crystal, symmetry, theory, largest atomic moment [μB], magnetisation [T], lead of parallel spins over the best other order [meV per magnetic atom]
Rb2ZnBeFeTe4, "C2/c, No. 15", r²SCAN+rVV10, 3.36, 0.00, -1